the gas-phase dissociative ionization e⁻ + BH3(NCMe) → BH2(NCMe) + H⁺ + 2 e⁻, NCMe: acetonitrile by B2GP-PLYP-D3(BJ)//ωB97X-D3(BJ) (remark: not checked against measurements) → thermochemical threshold at 0 K 16.75 eV
gas-phase dissociative electron attachment e⁻ + SeH(NEtMe) → SeH⁻ + NEtMe by r2SCAN-D4//ωB97X-D3(BJ) (remark: not checked against measurements) → thermochemical threshold at 0 K -0.32 eV
the gas-phase ion-pair formation e⁻ + AlF3(C2H4) → AlF3⁻ + C2H4⁺ + e⁻ by B2GP-PLYP-D3(BJ)//ωB97X-D3(BJ) (remark: not checked against measurements) → thermochemical threshold at 0 K 10.03 eV
the gas-phase dissociative ionization e⁻ + SnCl3(dmae) → SnCl3 + dmae⁺ (rearranged) + 2 e⁻, dmae: 2-dimethylaminoethoxo by B2GP-PLYP-D3(BJ)//ωB97X-D3(BJ) (remark: not checked against measurements) → thermochemical threshold at 0 K 8.61 eV
gas-phase dissociative attachment (e + Se(NH₂)₂ → NH₂⁻ + Se(NH₂)) by r2SCAN-D4//ωB97X-D3(BJ) (remark: not checked against measurements) → thermochemical threshold at 0 K 1.61 eV
the gas-phase dissociative ionization e⁻ + InCl2(dmp) → InCl2⁺ + dmp + 2 e⁻, dmp: 3-dimethylaminopropyl by r2SCAN-D4//ωB97X-D3(BJ) (remark: not checked against measurements) → thermochemical threshold at 0 K 11.48 eV
gas-phase dissociative electron attachment e⁻ + Cu(OiPr) → Cu⁻ + OiPr by ωB97M-V//ωB97X-D3(BJ) (remark: not checked against measurements) → thermochemical threshold at 0 K 1.54 eV
gas-phase dissociative electron attachment e⁻ + IrMeF → IrF + CH3⁻ by r2SCAN-D4//ωB97X-D3(BJ) (remark: not checked against measurements; includes a large, rough spin-orbit shift; a ground state's spin is unsure) → thermochemical threshold at 0 K 2.91 eV
electron-attachment-induced cleavage of vapor-phase FeF₃ into neutral FeF₂ and the atomic fluorine anion by r2SCAN-D4//ωB97X-D3(BJ) (remark: not checked against measurements) → thermochemical threshold at 0 K 0.65 eV
the gas-phase ion-pair formation e⁻ + ZnH(CF3) → Zn(CF3)⁺ + H⁻ + e⁻ by CCSD(T)//ωB97X-D3(BJ) (remark: not checked against measurements) → thermochemical threshold at 0 K 10.90 eV
gas-phase dissociative ionization e⁻ + GeMe3(OMe) → GeMe3 + OCH3⁺ (rearranged) + 2 e⁻ by ωB97M-V//ωB97X-D3(BJ) (remark: not checked against measurements) → thermochemical threshold at 0 K 11.14 eV
gas-phase dissociative ionization e⁻ + Se(OH)(OiPr) → Se(OiPr) + OH⁺ + 2 e⁻ by r2SCAN-D4//ωB97X-D3(BJ) (remark: not checked against measurements) → thermochemical threshold at 0 K 15.75 eV